First-principles data

According to DFT-HSE06, rhombohedral Al4C3 (-4.5% uniaxial strain along [1-100], other dimensions held) has a calculated min. direct gap of 2.806 eV.